Simulation summary

r2SCAN+D3(BJ)-ATM gives CdZn₂SSe₂ in #8 an atomic volume of 23.2 Å³ per atom.

r2SCAN predicts that ZrTaAg in #129 has an atomic volume of 19.2 Å³ per atom.